Simulation summary

optB86b-vdW gives rocksalt ScS (Fm3̄m) (+1.6% [001] uniaxial strain) a product of resistivity and electron mean free path in the ab plane of 8.369 10⁻¹⁶ Ω m² and a c-axis resistivity–mean free path product of 8.660 10⁻¹⁶ Ω m².
r2SCAN predicts that 4H-Ag (P6₃/mmc) (at 5 gigapascals) has a product of resistivity and electron mean free path in the ab plane of 8.368 10⁻¹⁶ Ω m² and a c-axis resistivity–mean free path product of 8.598 10⁻¹⁶ Ω m².
r2SCAN predicts that ε-ZrH₂ (I4/mmm) has a product of resistivity and electron mean free path in the ab plane of 19.92 10⁻¹⁶ Ω m² and a c-axis resistivity–mean free path product of 18.51 10⁻¹⁶ Ω m².